First-principles data

Formula  Symmetry  System  Functional  Remark  Result
gaseous Cu(nacnac)(N2)  -  name: (N,N'-dimethyl-2,4-pentanediiminato)(dinitrogen)copper  binary-encounter-Bethe (BEB) theory on G0W0 levels//ωB97X-D3(BJ)  not checked against measurements  electron-impact ionisation rate coefficient for Maxwellian electrons at kT = 2 eV 1.6e-15 m³/s; electron-impact ionisation rate coefficient for Maxwellian electrons at kT = 3 eV 8.8e-15 m³/s; electron-impact ionisation rate coefficient for Maxwellian electrons at kT = 5 eV 4.5e-14 m³/s; electron-impact ionisation rate coefficient for Maxwellian electrons at kT = 10 eV 2.1e-13 m³/s
near-interface V_O, a-Al2O3 on bixbyite In2O3(001)  -  distance into bixbyite In2O3 from interface 2: 7.2 Å, site with 4 In bonds  r2SCAN  one site in one model; shallow levels aren't counted  lowest-energy charge state throughout the gap of In2O3 (bixbyite) 2 e
a-Ta2O5 (4.7 OH/nm²)  -  etch step *Ta + *OH + HF(g) + NH3(g) → *Ta-F + H2O(g) + NH3(g) (HF turning OH into H2O, with NH3 as the proton's relay), at a site with one Ta that starts bonded to O at 1.88, O at 1.89, O at 1.90, O at 1.91 and O at 2.05 Å, 1.27 nm² cell  r²SCAN+rVV10  one patch of a glass that a learned potential made; the saddle covers only a later part of the step; the surface is metastable, as it has a lower form  μ⊥(TS) − μ⊥(initial surface) per cell, positive toward the vacuum 0.18 e Å
N substituting for O near the a-Al2O3/a-InGa3Zn2O8 interface  -  d = 6.3 Å from interface 1 into a-InGa3Zn2O8, first shell 1 Ga / 2 In / 1 Zn  r2SCAN  one site in one model; includes a wider rearrangement of the stack; a lower state of another sort isn't counted; not converged with the cell's size; an unsure charge correction; the same calculation in HSE06 missed its lab check  disproportionation energy U_eff for 2 D^q → D^(q+1) + D^(q−1), q = +4 0.11 eV
a-HfO2 on monolayer WSe2  -  Se atom (bonded to 3 W at 2.51 to 2.52 Å; 3.1 Å from the defect's centre; 1.6 Å into the monolayer WSe2 from the interface) at an O dangling bond (backed by two Hf) with F in place of the O (charge 0; 1.4 Å into the amorphous HfO2 from the interface) in a stack  r²SCAN ΔSCF on HSE06+D3(BJ) geometries  atoms' shifts narrowly missed their lab check; one small model of the interface  Se 3d core-level shift relative to the same atom in the defect-free structure -0.21 eV
amorphous In-Ga-Zn-O (In:Ga:Zn = 4:1:1)  -  In atom (bonded to 5 O; 2.27 Å from the defect) at an O vacancy (charge +2; the missing O was bonded to 2 In and 1 Zn; nearest metals Zn at 1.9 Å, In at 1.9 Å, In at 2.3 Å, In at 3.1 Å and In at 3.2 Å)  r2SCAN  such values missed their lab check, which had only other elements; a learned potential made the glass  nuclear quadrupole interaction constant C_Q(¹¹⁵In) 287 MHz; quadrupolar asymmetry parameter ηQ 0.45
BAs  F-43m  shear plane (111), shear direction [11-2], constant isotropic confining pressure 8 GPa, all other stresses relaxed, stress and strain zeroed after pressurization  HSE06 on r²SCAN geometries  not checked against measurements; another distortion may set in much earlier  theoretical strength in shear τth (estimated at the strain of the r²SCAN stress peak) 24.2 GPa
4H-SiC  -  Be(Si)-P(C) pair, 4H host, Si-sublattice h site and C-sublattice k site, 0 charge state, spin-1/2, near-C1 symmetry  r²SCAN on HSE06 geometries  -  total beryllium spin population 0.05 electrons; total carbon spin population 0.65 electrons; total phosphorus spin population 0.22 electrons; total silicon spin population 0.08 electrons
Zn2SiO4 in non-crystalline form  -  reaction Si-O + NH3 → Si-NH2 + H-O of one molecule with one Si-O bond, at a 1.64 Å Si–O bond taken as representative, attacked Si coordinated to 4 O, leaving O to 1 Si and 2 Zn at angles of 121° and 125° to the bond, IS with the molecule adjacent  r²SCAN+rVV10  a learned potential made the glass; other bonds change too  distance between the attacked Si and the leaving O 1.63 Å; Si(attacked)–N(molecule) distance 3.29 Å; r(N_mol···H_transferred) 1.02 Å; O(leaving)–H(transferred) distance 3.44 Å
Ti2CN  I4_1/amd  V_Ti–O complex, O with 5 NN Ti, host C off-site, incl. E_f(V_Ti) relative to pure Ti, O uptake from H2O giving off H2  r²SCAN+rVV10 on rescaled r²SCAN geometries  not checked against measurements  solution energy without ZPE correction 4.71 eV; solution energy E_sol with r²SCAN ZPE 4.48 eV
V_Si near the SiO2/4H-SiC(11-20) interface  -  3-C, 1-O bonded site in 4H-SiC, 0.7 Å from interface 2  HSE06  one site in one model; the defect moves or rebonds away from this site; includes a wider rearrangement of the stack; its rebonding leaves an atom further out short of a bond; this method missed its lab check  vertical transition level for charge -1 to -2 above the VBM of 4H-SiC 3.26 eV; ionic relaxation energy in charge state -2 after a vertical transition from charge state -1 0.60 eV; offset ΔQ of the potential energy minima in the configuration coordinate diagram, -1/-2 1.3 amu^½ Å
amorphous In-Zn mixed oxide with a molar In-to-Zn ratio of 2:1  -  Zn atom (bonded to 4 O; 2.28 Å from the defect) at an O vacancy with one H 2.7 Å away (charge -1; as H on metal; the missing O was bonded to 3 In and 1 Zn; the metals nearest to the vacant site are In at 1.5 Å, In at 2.1 Å, Zn at 2.2 Å, In at 2.4 Å and In at 3.7 Å)  LAK on r²SCAN geometries  such values missed their lab check; a learned potential made the glass; it may ionize in a larger cell; metals trap two of the electrons, and in HSE06 such forms are almost never as stable as charge +1; the sign means little, as η is near 1  ⁶⁷Zn quadrupole coupling C_Q (eQV_zz/h) 14.0 MHz
gaseous La(NH2)(OEt)2  -  name: amidodiethoxolanthanum  binary-encounter-Bethe (BEB) theory on G0W0 levels//ωB97X-D3(BJ)  not checked against measurements  total cross section for ionization by electron impact at 70 eV 25.3 Å²; total cross section for ionization by electron impact at 100 eV 24.7 Å²; total cross section for ionization by electron impact at 200 eV 19.7 Å²; total cross section for ionization by electron impact at 500 eV 11.6 Å²; total cross section for ionization by electron impact at 1000 eV 7.05 Å²
MgO  Fm-3m  Li(Mg)-V(Mg) pair, charge -1, spin 1, about C2v symmetry, nucleus: Mg with 6 O at 2.03 to 2.15 Å, 2.1 Å from the atom with the most spin, mean of 2 alike  DD-PBE0 on HSE06 geometries  -  e²qQ/h for ²⁵Mg -2.64 MHz; net unpaired spin inside the atomic Voronoi polyhedron -0.005 electrons
Ge substituting for In near the a-HfO2/a-In3GaZn2O8 interface  -  0.7 Å into the amorphous In3GaZn2O8 from interface 2, at a site bonded to 6 O, Fermi level at the VBM of amorphous In3GaZn2O8, against Ge and tetragonal In  HSE06  one site in one model; a hybrid's energy for a metal is a doubtful reference; not checked against measurements  formation energy of the defect with charge q = +1 -2.07 eV; formation energy of the defect with charge q = 0 1.74 eV; formation energy of the defect with charge q = -1 4.49 eV
ligand redistribution NbI5(g) + BCl3(g) → NbClI4(g) + BCl2I(g)  -  -  PBE0-D3(BJ)//ωB97X-D3(BJ)  not checked against measurements  singlet TS enthalpy at 298 K with respect to the isolated reactants (step 2 of 2) 17.5 kJ mol⁻¹
Sc-substituted C54-TiSi2(131) (one Ti site, 2.8 Å below the Si/Ti-terminated surface)  -  lattice parameters a < b < c  rev-vdW-DF2  this method missed its lab check on pure metals  Sc_Ti defect formation energy with chemical potentials from solid Sc and solid Ti 0.64 eV; segregation energy E_seg with respect to the same type of site at a depth of 4.6 Å (negative if this site is favoured) -0.01 eV
the reaction Ni(iPr-amd)2* → Ni(CH3CH(CH3)NC(CH2)NCH(CH3)CH3)(iPr-amd)* + H* on Ni/Si-terminated NiSi(111) precovered with 2.6 H per nm²  -  1.54 nm² cell, iPr-amd: N,N'-diisopropylacetamidinate  rev-vdW-DF2  this method missed its lab check on clean surfaces' barriers; the layer rearranges into a higher form than its reference, and a lower one may exist; the barrier may be far too high, as the path may not begin at the reactant's lowest pose  Ea from the adsorbed reactant 1.66 eV
Ar diffusion in Ru (bulk)  -  -  r2SCAN  this method missed its lab check  ΔE_sub of Ar relative to the most stable Ar state there 0.00 eV; E(Ar_Ru + V_Ru pair) − E(most stable Ar state there) 0.61 eV
N on O's site near the interface of amorphous SiO2 on amorphous InGaZnO4  -  2.5 Å into the amorphous InGaZnO4 from interface 1, at a site bonded to 1 Ga + 1 In + 1 Zn  HSE06  one site in one model; a metastable level; the glass itself may hold the carrier; includes a wider rearrangement of the stack; not converged with the cell's size; this method missed its lab check  (+2/+1) charge transition level above the a-InGaZnO4 VBM 2.45 eV; CTL (+2/+1) depth below the a-InGaZnO4 CBM 0.18 eV; (+2/+1) charge transition level above the a-SiO2 VBM 2.82 eV; CTL (+2/+1) depth below the a-SiO2 CBM 4.66 eV
(-111)-oriented monoclinic ZrO2 after surface hydroxylation (4.5 × 10¹⁴ OH/cm² in bridging sites)  -  Si atom (bonded to 2 H and 2 N, and to O of the surface) of intact adsorbed SiH2(NHtBu)2, coverage 0.75 × 10¹⁴ cm⁻²  PBEsol ΔSCF on r²SCAN+rVV10 geometries  its lab check passed, but had no case like this; a bond of the surface opens  binding energy Eb of the silicon 2p3/2 level with respect to the vacuum level of the surface without adsorbates (calibrated to one measured line) 105.78 eV
t-HfO2:Ba (P42/nmc) with 6.25% Ba on the cation sublattice and 3.12% charge-compensating V_O on the O sublattice  -  polar-phase (111) in-plane lattice, ε∥ = +2%, this phase in its lowest-energy epitaxial orientation, single quasirandom Hf30Ba2O62 supercell  r²SCAN+rVV10  this method missed its lab check; the tetragonal cell is distorted, and is tetragonal only on average  direction-averaged clamped-strain static permittivity 27.8; static permittivity normal to the film at fixed strain, with its fourfold axis at about 55° to the film's normal 23.9; smallest principal component of the clamped static dielectric tensor 21.8; intermediate principal static dielectric constant (strain-clamped) 28.6; largest principal static dielectric constant at fixed strain 33.0
hydroxyl-terminated hexagonal La2O3(0001) with a surface OH density of 10.0 nm⁻²  -  O atom (in HO2; bonded to H and O, and to La of the surface; donating an H bond to O) of the adsorbed product of the step OH* + H2O2 → OOH* + H2O, coverage 0.83 × 10¹⁴ cm⁻²  r²SCAN on r²SCAN+rVV10 geometries  one of several forms of this termination; the surface is metastable, as it has a lower form; the product may have lower forms; a little less sure, as it converged slowly  Q_Bader of O (final state, incl. core-hole charge) -0.46 e; extra electrons in the adsorbate's Bader volumes with the core hole relative to the ground state (overestimate of charge transfer) 0.35
P diffusion along the coincidence interface of Ru(0001) with Si-terminated 3C-SiC(111)  -  4:3 supercell match, relative rotation 30°, with the strain (1.4% and 1.4%) applied to SiC  PBEsol  the same calculation in r2SCAN missed its lab check; an idealized interface  ΔE_seg (reference: most stable solute site in bulk Ru, negative = segregation favored) -0.74 eV